Calculated properties

Crystal & Space group & System & Theory & Remark & ¹⁷O HFC principal value A_ii (lowest in magnitude) [MHz] & Principal component of A(¹⁷O) with the second-largest magnitude [MHz] & Principal component of A(¹⁷O) with the largest absolute value [MHz] & Core correction A_1c to the ¹⁷O Fermi-contact hyperfine coupling [MHz] \\
\hline
α-quartz SiO2 & P3221 & Ge on Si's site next to a vacancy of O, charge +1, spin 1/2, about C1 symmetry, nucleus: O with 2 Si at 1.61 Å, 4.28 Å from the atom with the most spin & hybrid DFT (HSE06) & this charge is never the stable one & -4.43 & -4.47 & -6.41 & 0.35 \\
baddeleyite-type hafnium dioxide & - & (N(O) + Si(Hf)) complex, charge 0, spin 1/2, on the O site with 4 Hf at a mean 2.20 Å, about C1 symmetry, nucleus: O with 1 Si at 1.65 Å and 2 Hf at 2.07 to 2.16 Å, 2.65 Å from the atom with the most spin & hybrid DFT (HSE06) & this charge is never the stable one & -2.53 & -2.58 & -12.4 & 2.38 \\